2H-MoS2 in #194, F–O defect pair (FS–OS), 2H phase, experimental lattice parameters, -1 charge state, Cs symmetry by PBEsol → mean distance from O to 3 Mo neighbours (for the defect's O) 2.038 Å, mean distance from F to 2 Mo neighbours (for the defect's F) 2.129 Å